{"compound": "Sr4PbS5 (strontium lead sulfide)", "space_group": "I4/mmm", "method": "rSCAN", "theoretical bandgap energy [eV]": 1.75}
{"compound": "TiNbPt6 intermetallic", "space_group": "P4/mmm", "system": "using the TiNbRu6 cell parameters", "method": "OFR2", "theoretical bandgap energy [eV]": 0.00}